At the r2SCAN level, orthorhombic LaYAl<sub>2</sub>O<sub>6</sub> in Imm2, No. 44 shows a formation energy of -3.67 eV per atom. According to r2SCAN+rVV10, monoclinic Zn<sub>2</sub>InAl<sub>3</sub>O<sub>8</sub> in Cm, No. 8 (remark: doubtful: it includes the strain energy of another functional's geometry) has a formation energy of -2.55 eV per atom.